{"formula": "HfTa2Sr3O9", "sg": "P-3m1", "xc": "DFT-r2SCAN", "D(E) averaged from about 0.4 eV below to about 0.4 eV above EF [states/eV per atom]": 0.212, "G_VRH [GPa]": 87.93, "isotropic Young's modulus in the Voigt–Reuss–Hill (VRH) scheme [GPa]": 228.7, "C11 [GPa]": 300.8, "C12 [GPa]": 123.1, "C13 [GPa]": 148.8}
{"formula": "2H-CuYO2", "sg": "P63/mmc", "case": "(0001) biaxial strain, ε = -4.5%", "xc": "DFT-PBEsol", "strong-absorption onset (α = 10 μm⁻¹) [eV]": 2.842, "optical reflectance for 589 nm light [%]": 19.39, "refractive index at 589 nm": 2.573, "imaginary part of the refractive index at 589 nm": 0.000, "refractive index at 193 nm": 1.835}
{"formula": "Al3Sb2Se", "sg": "Immm", "case": "using the Sc3Sb2Se cell parameters", "xc": "HSE12s+SOC", "theoretical electronic band gap [eV]": 0.00}
{"formula": "Hf4BN3", "sg": "Pm-3m", "xc": "vdW-DF3-opt1", "bulk elastic modulus [GPa]": 258}
{"formula": "PdAgZnGa", "sg": "F-43m", "xc": "optB88-vdW", "E_form [eV atom⁻¹]": -0.24}
{"formula": "HfZnO3", "sg": "I4/mcm", "xc": "TASK", "theoretical direct band gap [eV]": 2.152}
{"formula": "Zn5Be2S7", "sg": "R3m", "case": "(0001) biaxial strain, ε = +2%", "xc": "DFT-r2SCAN", "volume per atom [A^3/atom]": 18.7}
{"formula": "CISb", "sg": "Pmmn", "xc": "PET-OMat-S+D3(BJ) (machine-learned potential)", "remark": "doubtful: it relaxed to a cell whose proportions differ from the given one's by over 8%; without LO-TO splitting", "highest Γ-point phonon frequency [cm^-1]": 1086}
{"formula": "Zr2Mo2C3", "sg": "R-3m", "xc": "PET-OMat-S (machine-learned potential)", "lowest ω_opt(Γ) (< 0 if imaginary) [cm^-1]": -29.42}
{"formula": "C6H4Br2O2S", "sg": "Pc", "case": "(001) biaxial strain, ε = -2%", "xc": "r2SCAN+D3(BJ)-ATM", "volume per atom [A^3/atom]": 13.2}
{"formula": "SnMg4SiO8", "sg": "P3m1", "xc": "DFT-r2SCAN", "hole eff. mass (directional harmonic avg.) [m₀]": 3.611}
{"formula": "Ca2Sr2Sb2S", "sg": "I4/mmm", "xc": "MS-PBEl", "E_form [eV atom⁻¹]": -1.35}
{"formula": "AgBaSeF", "sg": "P4/nmm", "xc": "DFT-PBEsol", "hole eff. mass (directional harmonic avg.) [m₀]": 0.574, "G_VRH [GPa]": 25.71, "isotropic Young's modulus in the Voigt–Reuss–Hill (VRH) scheme [GPa]": 66.90, "C11 [GPa]": 103.5, "C12 [GPa]": 31.60}
{"formula": "AlGa6P6Sb", "sg": "R3m", "xc": "GAM", "theoretical direct band gap [eV]": 0.226}
{"formula": "AgAlF6", "sg": "R-3", "case": "using the RhAgF6 cell parameters", "xc": "DFT-PBEsol", "remark": "doubtful: a missing or small moment may come from starting with too little spin, or none", "theoretical electronic band gap [eV]": 0.00}
{"formula": "Hg2Cd3SSe4", "sg": "R3m", "case": "ε_[0001] = -1%, uniaxial", "xc": "MS-PBEl", "volume per atom [A^3/atom]": 28.8}
{"formula": "Co2CaO3", "sg": "Cmmm", "xc": "BEEF-vdW", "net magnetization [Bohr magnetons per atom]": 0.56}
{"formula": "BaCaSnAs2", "sg": "Cmc21", "xc": "LAK", "remark": "doubtful: it includes the strain energy of another functional's geometry", "E_form [eV atom⁻¹]": -0.91}
{"formula": "Ge3Bi2Te6", "sg": "R3m", "case": "under uniaxial strain of +1.5% in the [11-20] direction, other dimensions fixed", "xc": "rev-vdW-DF2", "D(E) averaged from about 0.4 eV below to about 0.4 eV above EF [states/eV per atom]": 0.219}
{"formula": "C8H4Cr2Se8P2", "sg": "Cmce", "xc": "rVV10", "average electron effective mass [m₀]": 2.04}
{"formula": "Sr2VNbO6", "sg": "C2/m", "case": "spins alternating (010) planes", "xc": "DFT-r2SCAN", "net magnetization [Bohr magnetons per atom]": 0.00}
{"formula": "Al4ScYN6", "sg": "Pm", "xc": "DFT-PBEsol", "hole eff. mass (directional harmonic avg.) [m₀]": 0.424}
{"formula": "Ba2As2O7", "sg": "C2/m", "xc": "MACE-MPA-0 (machine-learned potential)", "volume per atom [A^3/atom]": 19.2}
{"formula": "SbInF6", "sg": "R-3", "case": "-2.25% biaxial strain in the (0001) plane", "xc": "DFT-PBEsol", "remark": "doubtful", "hole eff. mass (directional harmonic avg.) [m₀]": 1.549}